Computed values

anatase TiO2 (I41/amd) doped with Sb on 3.12% of the Ti sites (9.1×10²⁰ cm⁻³), periodic dopants in the neutral charge state, lattice vectors of the r2SCAN-relaxed undoped host, spin-orbit effects omitted by TASK on r2SCAN geometries (remark: not checked against measurements) -> rigid-band Fermi level above the CBM of the pristine host at the same electron density 0.302 eV, rigid-band DOS at EF of the host at the same n-type carrier concentration 5.5e+21 per eV per cm³
W_Mg-doped MgZnO2 (Pmc2_1, 3.12% of Mg sites, 6.6×10^20 cm^-3), ordered alloy, periodic neutral dopants, undoped r2SCAN lattice, site symmetry m, no SOC by TASK on r2SCAN geometries (remark: not checked against measurements; another form is close in energy, and other methods may prefer it) -> Fermi energy measured from the bottom of the conduction band in the dopant-free host with as many added electrons and a uniform neutralizing background 0.691 eV
wurtzite CdSe, space group P6₃mc (No. 186), doped with Al at 2.78% of the Cd sites (4.9×10^20 cm^-3), neutral dopants in a periodic supercell, lattice constants fixed at the undoped r2SCAN+rVV10 values, without SOC by r2SCAN meta-GGA (remark: not checked against measurements) -> Fermi energy measured from the bottom of the conduction band in the dopant-free host with as many added electrons and a uniform neutralizing background 1.100 eV
substitutionally Te-doped InAlP2 (P-4m2, 1.56% of P sites, 3.4×10²⁰ cm⁻³), ordered alloy, neutral dopants in a periodic supercell, undoped r2SCAN lattice parameters, without SOC by TASK on r2SCAN geometries (remark: not checked against measurements; the sampled k-points may miss some valleys) -> EF − EC 0.038 eV
InGaZnO4 (R3m) with B on 6.25% of the Zn sites (7.7×10²⁰ cm⁻³), crystal with Ga and Zn in separate layers, periodic array of neutral dopants, at the undoped r2SCAN lattice, site symmetry m, no spin-orbit coupling by TASK on r2SCAN geometries (remark: not checked against measurements; another form is close in energy, and other methods may prefer it) -> EF − EC 0.913 eV
GaSb (F-43m) with Se on 6.25% of the Sb sites (1.1×10²¹ cm⁻³), periodic array of neutral dopants, at the undoped r2SCAN+rVV10 lattice, no spin-orbit coupling by HSE06 on r2SCAN geometries (remark: not checked against measurements) -> rigid-band Fermi level above the CBM of the pristine host at the same electron density 0.633 eV, rigid-band DOS at EF of the host at the same n-type carrier concentration 6.3e+21 per eV per cm³
InGaZnO4 (R3m) with P on 11.1% of the Ga sites (1.4×10²¹ cm⁻³), crystal with Ga and Zn in separate layers, periodic array of neutral dopants, at the undoped r2SCAN lattice, site symmetry m, no spin-orbit coupling by LAK on r2SCAN geometries (remark: not checked against measurements; another form is close in energy, and other methods may prefer it) -> rigid-band Fermi level above the CBM of the pristine host at the same electron density 1.848 eV, rigid-band DOS at EF of the host at the same n-type carrier concentration 3.1e+21 per eV per cm³
α-Ga2O3 (R-3c) with Ge on 1.56% of the Ga sites (6.5×10²⁰ cm⁻³), periodic array of neutral dopants, at the undoped r2SCAN lattice, no spin-orbit coupling by TASK on r2SCAN geometries (remark: not checked against measurements) -> rigid-band Fermi level above the CBM of the pristine host at the same electron density 0.822 eV, rigid-band DOS at EF of the host at the same n-type carrier concentration 1.4e+21 per eV per cm³
P-substituted ZnO (P63mc, Zn-site dopant fraction 2.78%, dopant concentration 1.2×10²¹ cm⁻³), neutral dopant superlattice, lattice fixed at the undoped r2SCAN value, Cs site, without SOC by TASK on r2SCAN geometries (remark: not checked against measurements; another form is close in energy, and other methods may prefer it) -> rigid-band Fermi level above the CBM of the pristine host at the same electron density 1.139 eV, rigid-band DOS at EF of the host at the same n-type carrier concentration 2e+21 per eV per cm³
In2O3 (cubic, Ia-3) with 6.25% Se occupancy of the In sublattice (1.9×10²¹ cm⁻³), charge-neutral periodic doping, site bonded to 6 oxygen atoms, cell fixed to the undoped r2SCAN lattice, dopant site symmetry 1, no spin-orbit interaction by LAK on r2SCAN geometries (remark: not checked against measurements; another form is close in energy, and other methods may prefer it) -> rigid-band Fermi level above the CBM of the pristine host at the same electron density 1.654 eV, rigid-band DOS at EF of the host at the same n-type carrier concentration 2.4e+21 per eV per cm³
β-Ga2O3 (C2/m) with Re on 4.17% of the Ga sites (1.6×10²¹ cm⁻³), periodic array of neutral dopants, site beside 6 O, at the undoped r2SCAN lattice, site symmetry m, no spin-orbit coupling by TASK on r2SCAN geometries (remark: not checked against measurements; dopant states pin the Fermi level, so the carrier count is an estimate) -> rigid-band Fermi level above the CBM of the pristine host at the same electron density 0.158 eV, rigid-band DOS at EF of the host at the same n-type carrier concentration 4.7e+20 per eV per cm³
Br-doped wurtzite CdSe (P6₃mc) with 6.25% of the Se sites replaced by Br (1.1×10²¹ cm⁻³), neutral dopants in a periodic supercell, lattice constants fixed at the undoped r2SCAN+rVV10 values, without SOC by r2SCAN meta-GGA (remark: not checked against measurements) -> Fermi energy measured from the bottom of the conduction band in the dopant-free host with as many added electrons and a uniform neutralizing background 1.508 eV
rutile GeO2 (P42/mnm) doped with Sb on 4.17% of the Ge sites (1.5×10²¹ cm⁻³), periodic dopants in the neutral charge state, lattice vectors of the r2SCAN-relaxed undoped host, spin-orbit effects omitted by LAK on r2SCAN geometries (remark: not checked against measurements) -> rigid-band Fermi level above the CBM of the pristine host at the same electron density 1.263 eV, rigid-band DOS at EF of the host at the same n-type carrier concentration 2.3e+21 per eV per cm³
AlAs (F-43m) with S on 6.25% of the As sites (1.4×10²¹ cm⁻³), periodic array of neutral dopants, at the undoped r2SCAN lattice, no spin-orbit coupling by HSE06 on r2SCAN geometries (remark: not checked against measurements) -> Fermi energy measured from the bottom of the conduction band in the dopant-free host with as many added electrons and a uniform neutralizing background 0.514 eV
Ge_Ga-doped α-Ga2O3 (R-3c) at 6.25% Ga-site occupancy (2.6×10^21 cm^-3), periodic dopants in the neutral charge state, lattice vectors of the r2SCAN-relaxed undoped host, spin-orbit effects omitted by r2SCAN meta-GGA (remark: not checked against measurements) -> rigid-band Fermi level above the CBM of the pristine host at the same electron density 1.804 eV, rigid-band DOS at EF of the host at the same n-type carrier concentration 3e+21 per eV per cm³
MgZnO2 (Pmc21) with Al on 12.5% of the Mg sites (2.6×10²¹ cm⁻³), ordered alloy, periodic array of neutral dopants, at the undoped r2SCAN lattice, no spin-orbit coupling by r2SCAN meta-GGA (remark: not checked against measurements) -> rigid-band Fermi level above the CBM of the pristine host at the same electron density 1.563 eV, rigid-band DOS at EF of the host at the same n-type carrier concentration 3.4e+21 per eV per cm³
substitutionally Cl-doped Zn2SnO4 (P4122) (6.25% of O sites, 3.1×10²¹ cm⁻³), periodic array of neutral dopants, site beside 3 Zn and 1 Sn, at the undoped r2SCAN lattice, no spin-orbit coupling by LAK on r2SCAN geometries (remark: not checked against measurements) -> EF − EC 1.833 eV
MgZnO2 (Pmc21) with Al on 6.25% of the Zn sites (1.3×10²¹ cm⁻³), ordered alloy, periodic array of neutral dopants, at the undoped r2SCAN lattice, no spin-orbit coupling by TASK on r2SCAN geometries (remark: not checked against measurements) -> rigid-band Fermi level above the CBM of the pristine host at the same electron density 1.021 eV, rigid-band DOS at EF of the host at the same n-type carrier concentration 2.3e+21 per eV per cm³
cubic SrTiO3 (Pm-3m) with F on 1.23% of the O sites (6.2×10²⁰ cm⁻³), periodic array of neutral dopants, at the undoped r2SCAN lattice, no spin-orbit coupling by TASK on r2SCAN geometries (remark: not checked against measurements; forms that distort the whole host were lower) -> rigid-band Fermi level above the CBM of the pristine host at the same electron density 0.102 eV, rigid-band DOS at EF of the host at the same n-type carrier concentration 1e+22 per eV per cm³
SnO2 (P42/mnm) with As on 2.08% of the Sn sites (5.7×10²⁰ cm⁻³), periodic array of neutral dopants, at the undoped r2SCAN lattice, no spin-orbit coupling by r2SCAN meta-GGA (remark: not checked against measurements) -> rigid-band Fermi level above the CBM of the pristine host at the same electron density 0.899 eV, rigid-band DOS at EF of the host at the same n-type carrier concentration 1.2e+21 per eV per cm³
InGaZnO4 (R3m) containing 1.4×10²¹ cm⁻³ of Br_O defects (2.78% of O sites), Ga and Zn separated into different layers, periodic neutral dopants, 1Ga+3Zn neighbor site, undoped r2SCAN lattice parameters, site sym. m, w/o SOC by r2SCAN meta-GGA (remark: not checked against measurements) -> EF − EC 1.338 eV
α-Ga2O3 (R-3c) with Nb on 3.12% of the Ga sites (1.3×10²¹ cm⁻³), periodic array of neutral dopants, at the undoped r2SCAN lattice, no spin-orbit coupling by r2SCAN meta-GGA (remark: not checked against measurements; dopant states pin the Fermi level, so the carrier count is an estimate) -> rigid-band Fermi level above the CBM of the pristine host at the same electron density 0.384 eV, rigid-band DOS at EF of the host at the same n-type carrier concentration 6.6e+20 per eV per cm³